Within PBEsol ΔSCF on r2SCAN+rVV10 geometries, an O atom (bonded to H and C, and to Si of the surface; donating an H bond to O) of intact adsorbed hexafluoroacetylacetone (enol) on bare (010) surface of NiSi (space group Pnma, b < a and b < c) (adsorption density 0.89 nm⁻²) (remark: not checked against measurements; the thin slab distorts; the surface is metastable, as it has a lower form) is found to have a core-level O 1s binding-energy shift (relative to O bonded to H and C in gaseous Hhfac, after adding the adsorbate-free surface's work function) of -1.94 eV.
Within LAK on r2SCAN geometries, an O atom (bonded to 3 In and 1 Zn; 2.86 Å from the defect) at interstitial H (charge -1; as H on metal; nearest metals Zn at 1.6 Å, In at 1.9 Å, Ga at 2.8 Å, In at 2.9 Å and In at 2.9 Å) in amorphous In-Ga-Zn-O (In:Ga:Zn = 1:2:1) (remark: such values missed their lab check; a learned potential made the glass; usually not the lowest form at this charge) is found to have a ¹⁷O quadrupolar coupling constant C_Q of -2.72 MHz.